Simulation summary

* missing O atom with 2 F atoms added, near the boundary of amorphous HfO2 on amorphous In2O3, distance from interface 1 into the amorphous In2O3: 2.4 Å: HSE06 hybrid DFT (remark: one site in one model; a lower structure may be missing; not checked against measurements) Eb (positive = bound) vs. 2 isolated interstitial F atoms 5.8 Å into a-In2O3, EF at the VBM of a-In2O3 1.54 eV, BE (positive if bound) vs. 2 separate interstitial F 5.8 Å into a-In2O3, EF at the a-In2O3 gap centre 1.54 eV
* reaction Rh(EtCp)(cod)* → Rh(cyclo[CH2CH2CHCHCH2CHCHCH])(EtCp)* + H* on Rh(211) precovered with 11.2 H per nm², 1.78 nm² cell, cod: 1,5-cyclooctadiene: harmonic transition-state theory on rev-vdW-DF2 (remark: this method missed its lab check on clean surfaces' barriers; the barrier may be too high, as the path starts above the reactants' lowest state; may be too fast, as any rise to the separated fragments isn't counted) log10 of the reactive sticking coefficient at 300 °C, neglecting site blocking by the layer 0.0
* amorphous SiO2 with 4.1 nm⁻² Si-CH3, one impact of a neutral 25 eV Kr atom, incident along the normal, on a line that passes 0.98 Å from H 1.2 Å above the top and 1.54 Å from H 1.4 Å above the top, slab at 0 K, at the moment of the greatest force on the projectile: r2SCAN molecular dynamics (remark: the total energy wasn't well conserved; one trajectory, not a mean; a learned potential made the glass) projectile kinetic energy 15.80 eV
* subsurface B interstitial in Ir(100), 1.7 B atoms/nm², lowest-energy site within 2.15 Å below the surface: RPBE on rescaled rev-vdW-DF2 geometries (remark: the same calculation in rev-vdW-DF2 missed its lab check on pure metals; the real surface reconstructs, unlike this one; a host atom moved far off its site) ΔE_abs for BH3(g) → B(abs) + 3/2 H2(g) (negative if exothermic) -0.36 eV, ΔE relative to on-surface B 1.86 eV